Simulation summary

| compound | space group | system | method | computed E_g (direct) [eV] | observed |
|---|---|---|---|---|---|
| LaScTa2S8 | Cm | - | DFT (r2SCAN) | 1.229 | - |
| HfWO5 | Pmn21 | at 5 GPa | PBE0@PBE | 3.166 | - |
| 4H-zinc sulfide | P63mc | - | DFT (LDA) | 1.923 | band gap = 3.85 eV (4H) |
| Al2CS | P3m1 | - | PBE0 | 3.962 | - |